Calculated properties

Cu2ZnGeS2Se2 (Fmm2), neutral Ar interstitial, 40-atom cell by r2SCAN → maximum displacement of a host atom from its unrelaxed position 1.565 Å
trigonal LiSrCrF₆ (P312, No. 149), neutral F vacancy, simulation box of 27 atoms by r2SCAN → maximum displacement of a host atom from its unrelaxed position 0.267 Å